{"formula": "Ta(CH3)3Cl2 + CH3OH → Ta(CH3O)(CH3)2Cl2 + CH4 (gas-phase protonolysis)", "xc": "transition-state theory with Eckart tunneling on CCSD(T)//ωB97X-D3(BJ)", "remark": "the same calculation in ωB97M-V missed its lab check on rates; its basis overbinds saddles with such heavy atoms, so the barrier is probably too low", "log10 k at 100 °C (high-pressure limit, k in cm³ molecule⁻¹ s⁻¹)": -18.4, "log10 k at 200 °C (high-pressure limit, k in cm³ molecule⁻¹ s⁻¹)": -17.6, "log10 k at 300 °C (high-pressure limit, k in cm³ molecule⁻¹ s⁻¹)": -17.1, "log10 k at 400 °C (high-pressure limit, k in cm³ molecule⁻¹ s⁻¹)": -16.7}
{"formula": "gas-phase abstraction Al(CH3CH(CH3)O)(CH3)2 + Br → Al(CH3CH(CH3)O)(CH2)(CH3) + HBr", "xc": "transition-state theory with Eckart tunneling on r2SCAN-D4//ωB97X-D3(BJ)", "remark": "the pair may be trapped as a complex", "log10 k at 100 °C (high-pressure limit, k in cm³ molecule⁻¹ s⁻¹)": -14.2, "log10 k at 200 °C (high-pressure limit, k in cm³ molecule⁻¹ s⁻¹)": -13.7, "log10 k at 300 °C (high-pressure limit, k in cm³ molecule⁻¹ s⁻¹)": -13.3, "log10 k at 400 °C (high-pressure limit, k in cm³ molecule⁻¹ s⁻¹)": -13.0}
{"formula": "gas-phase conversion of MoO2Br2 to MoO2(SiCl3)Br via silylation by Si2Cl6 with release of SiBrCl3", "xc": "transition-state theory with Eckart tunneling on PBE0-D3(BJ)//ωB97X-D3(BJ)", "remark": "not checked against measurements", "log10 k at 100 °C (high-pressure limit, k in cm³ molecule⁻¹ s⁻¹)": -47.2, "log10 k at 200 °C (high-pressure limit, k in cm³ molecule⁻¹ s⁻¹)": -40.6, "log10 k at 300 °C (high-pressure limit, k in cm³ molecule⁻¹ s⁻¹)": -36.3, "log10 k at 400 °C (high-pressure limit, k in cm³ molecule⁻¹ s⁻¹)": -33.2}
{"formula": "SiI3OCH3 + HI → SiI4 + CH3OH (gas-phase protonolysis)", "xc": "transition-state theory with Eckart tunneling on PW6B95-D3(BJ)//ωB97X-D3(BJ)", "remark": "the same calculation in ωB97M-V missed its lab check on rates", "log10 k at 100 °C (high-pressure limit, k in cm³ molecule⁻¹ s⁻¹)": -28.0, "log10 k at 200 °C (high-pressure limit, k in cm³ molecule⁻¹ s⁻¹)": -25.1, "log10 k at 300 °C (high-pressure limit, k in cm³ molecule⁻¹ s⁻¹)": -23.2, "log10 k at 400 °C (high-pressure limit, k in cm³ molecule⁻¹ s⁻¹)": -21.9}
{"formula": "the gas-phase protolysis RuOF4 + H2O2 → RuO(OOH)F3 + HF", "xc": "transition-state theory with Eckart tunneling on PW6B95-D3(BJ)//ωB97X-D3(BJ)", "remark": "the same calculation in ωB97M-V missed its lab check on rates", "log10 k at 100 °C (high-pressure limit, k in cm³ molecule⁻¹ s⁻¹)": -15.3, "log10 k at 200 °C (high-pressure limit, k in cm³ molecule⁻¹ s⁻¹)": -15.1, "log10 k at 300 °C (high-pressure limit, k in cm³ molecule⁻¹ s⁻¹)": -14.9, "log10 k at 400 °C (high-pressure limit, k in cm³ molecule⁻¹ s⁻¹)": -14.7}
{"formula": "homogeneous gas reaction in which WF6 and In(CH3)3 swap ligands to yield W(CH3)F5 and In(CH3)2F", "xc": "transition-state theory with Eckart tunneling on PW6B95-D3(BJ)//ωB97X-D3(BJ) (ωB97X-V for some structures)", "remark": "not checked against measurements", "log10 k at 100 °C (high-pressure limit, k in cm³ molecule⁻¹ s⁻¹)": -22.2, "log10 k at 200 °C (high-pressure limit, k in cm³ molecule⁻¹ s⁻¹)": -20.7, "log10 k at 300 °C (high-pressure limit, k in cm³ molecule⁻¹ s⁻¹)": -19.8, "log10 k at 400 °C (high-pressure limit, k in cm³ molecule⁻¹ s⁻¹)": -19.1}
{"formula": "Ir(CH3O)F5 + CH3OH → Ir(CH3O)2F4 + HF (gas-phase protonolysis)", "xc": "transition-state theory with Eckart tunneling on PW6B95-D3(BJ)//ωB97X-D3(BJ)", "remark": "the same calculation in ωB97M-V missed its lab check on rates; one step's saddle wasn't found in DFT; strong spin-orbit coupling is left out", "log10 k at 100 °C (high-pressure limit, k in cm³ molecule⁻¹ s⁻¹)": -23.3, "log10 k at 200 °C (high-pressure limit, k in cm³ molecule⁻¹ s⁻¹)": -21.2, "log10 k at 300 °C (high-pressure limit, k in cm³ molecule⁻¹ s⁻¹)": -19.8, "log10 k at 400 °C (high-pressure limit, k in cm³ molecule⁻¹ s⁻¹)": -18.7}
{"formula": "SiF(OH)3 + H2O → Si(OH)4 + HF (gas-phase protonolysis)", "xc": "transition-state theory with Eckart tunneling on r2SCAN-D4//ωB97X-D3(BJ)", "remark": "the same calculation in ωB97M-V missed its lab check on rates", "log10 k at 100 °C (high-pressure limit, k in cm³ molecule⁻¹ s⁻¹)": -27.0, "log10 k at 200 °C (high-pressure limit, k in cm³ molecule⁻¹ s⁻¹)": -24.4, "log10 k at 300 °C (high-pressure limit, k in cm³ molecule⁻¹ s⁻¹)": -22.6, "log10 k at 400 °C (high-pressure limit, k in cm³ molecule⁻¹ s⁻¹)": -21.4}